formula; case; functional; ¹⁴N principal hyperfine coupling constant (smallest in magnitude) [MHz]; ¹⁴N HFC principal value A_ii (second largest in magnitude) [MHz]; largest-magnitude principal value of the ¹⁴N hyperfine tensor [MHz]; core-polarization contribution to the ¹⁴N isotropic hyperfine coupling constant [MHz]
wurtzite aluminum nitride; Mg substituting for Al paired with Zn substituting for Al, charge -1, spin 1/2, about Cs symmetry, nucleus: N with 2 Al at 1.86 Å, 1 Mg at 2.05 Å and 1 Zn at 2.11 Å, with the most spin; HSE; -14.5; -14.9; 76.8; -30.3